Calculated properties

Calculations on the point defect B_Al^0 in AlBN2 (space group R3m) (52-atom simulation cell) with HSE06 yield a calculated width of the largest electronic gap close to E_F of 4.513 eV and a calculated highest occupied to lowest unoccupied eigenvalue gap of 4.513 eV.
Calculations on Sc4Co2Au (0001) (space group R-3m) (film thickness 7.1 Å) with WC yield a work function Φ of 1.96 eV.